First-principles data

1. Ga2CO (R3m): MACE-MPA-0 (machine-learned potential) bulk modulus B 122 GPa